Formula	Symmetry	System	Method	Remark	Result
PbSi6C3	R3m, #160	-	rev-vdW-DF2	-	mean density of states in a window of roughly ±0.2 eV centred on E_F 0.157 states/eV per atom
Ir2SrO6	P-31m, #162	-	PBEsol	-	mean density of states in a window of roughly ±0.2 eV centred on E_F 0.836 states/eV per atom; spin polarization P close to the Fermi level 12.24 %; maximum site-projected spin moment 0.349 μB
TiCu4Cd	F-43m	on the lattice of ZrCu4Cd	r²SCAN	-	mean density of states in a window of roughly ±0.2 eV centred on E_F 0.367 states/eV per atom; G_Hill 55.58 GPa; VRH Young's modulus 142.5 GPa; elastic stiffness constant C11 171.4 GPa; elastic stiffness constant C12 77.41 GPa; elastic stiffness constant C44 62.16 GPa
GaFe2Ti	Fm-3m, #225	-	r²SCAN	doubtful: the cells may differ in a second way, such as a distortion that only some of them made, so their differences needn't come from the stated change	mean density of states in a window of roughly ±0.2 eV centred on E_F 1.156 states/eV per atom